* YCoZn4 (F-43m, no. 216): PBEsol formation energy -0.2 eV/atom
* ZnZr4In5 (P4/mmm): LDA (remark: doubtful: it includes the strain energy of another functional's geometry) formation energy -0.3 eV/atom